Calculated properties

Q: What does r2SCAN give for monoclinic Al2Mg7Zn2 (space group C2/m)?
A: The abs(CQ) for Al is 3.69 MHz and the highest zero-field quadrupole resonance frequency of the Al nuclei is 1.04 MHz.

Task: estimate the r2SCAN+rVV10 result for ScInSnBr6 (space group P312).
Answer: electron effective mass for density of states calculations 11 m_e, electron effective density of states (Nc) at 300 K 8.8e+20 per cm³, gap to the next-higher conduction band 0.00 eV, hole eff. mass 1.3 m_e, DOS effective mass m*_DOS (holes) 1.6 m_e and 300 K effective density of valence-band states NV 4.9e+19 per cm³

Q: What does r2SCAN give for Nb14PdPt (space group Cmmm)?
A: The CIELAB lightness L* is 84, the CIE a* is -1, the colour coordinate b* is 8 and the C* value in CIELAB color space is 8.

Task: estimate the r2SCAN result for tetragonal MnRh3Sb4Sr2 (space group P-4m2).
Answer: highest spin moment in any atom-centred sphere 4.02 μ_B